| compound | symmetry | system | theory | remark | result | experiment |
|---|---|---|---|---|---|---|
| tellurium disulfide (TeS2) | R-3m | (0001) biaxial strain, ε = -3% | vdW-DF3-opt2 | - | calculated minimum direct band gap 0.588 eV | - |
| zinc tantalum vanadium oxide ZnTaVO6 | P1 | (001) biaxial strain, ε = +2% | DFT (PBEsol) | - | a-axis lattice constant 3.813 Å; cell parameter along the b axis 5.425 Å; cell parameter along the c axis 6.768 Å; density 4.933 g/cm³; average nearest-neighbor distance ⟨dNN⟩ 1.796 Å; shortest center-to-vertex distance in the Zn coordination polyhedron 1.897 Å | - |
| alpha-boron | - | (0001) biaxial strain, ε = +2.4% | HISS | - | calculated minimum direct band gap 3.209 eV | B (amorphous): smallest direct gap = 1.38 eV (film, from spectral dependence of imaginary permittivity, optical constants) |
| RuP | Pnma | - | DFT (PBEsol) | - | mean atomic volume 13.2 Å³/atom | - |
| GeSe2 | P41212 | - | r2SCAN+rVV10 | - | mean atomic volume 26.7 Å³/atom | - |
| intermetallic MnIr2Ga | Fm-3m | - | r2SCAN meta-GGA | - | DOS near EF (about ±0.2 eV) 0.573 states/eV per atom; mean carrier speed at the Fermi energy 3.499 10⁵ m/s; spin polarization P close to the Fermi level 86.09 %; maximum atom-resolved spin moment 3.729 μ_B | - |
| intermetallic CaLiBi | I4/mmm | - | optB86b-vdW | - | calculated bandgap energy 0.00 eV | - |
| barium silver antimonide BaAg2Sb4 | Fddd | - | HSE06 hybrid DFT | doubtful: it relaxed to a cell whose proportions differ from the given one's by over 8% | DOS near EF (about ±0.4 eV) 0.074 states/eV per atom | - |
| yttrium rhodium silicide YRhSi | P4/nmm | - | DFT (PBEsol) | - | minimum optical phonon frequency ω_min at the Γ point (imaginary modes negative) 129.6 cm^-1 | - |
| scandium indium aluminum nitride ScInAl2N4 | P-4m2 | 2.5 GPa | r2SCAN meta-GGA | - | ΔV/V -1.386 % | - |
| magnesium lutetium oxide MgLu3O | Pm-3m | - | HISS | - | mean atomic volume 21.0 Å³/atom | - |
| indium aluminum phosphide InAlP2 | P-4m2 | 0.5 GPa | SevenNet-0 (machine-learned potential) | - | minimum optical phonon frequency ω_min at the Γ point (imaginary modes negative) 59.32 cm^-1 | - |
| In2Ga2S3Te | P3m1 | - | HLE17 | - | calculated minimum direct band gap 0.812 eV | - |
| cobalt digermanide (CoGe2) | Pnnm | - | r2SCAN meta-GGA | - | minimum optical phonon frequency ω_min at the Γ point (imaginary modes negative) 66.35 cm^-1 | - |
| cadmium gallium selenide (CdGa2Se4) | P-42m | at the lattice parameters of MgGa2Se4 | DFT (PBEsol) | - | average nearest-neighbor distance ⟨dNN⟩ 2.454 Å; mean distance d_avg of the 4 nearest atoms from the Cd site 2.600 Å | - |
| AgIr2Cu | P4/mmm | on the lattice of RuIr2Cu | r2SCAN meta-GGA | - | average nearest-neighbor distance ⟨dNN⟩ 2.574 Å; mean distance d_avg of the 12 nearest atoms from the Ag site 2.753 Å | - |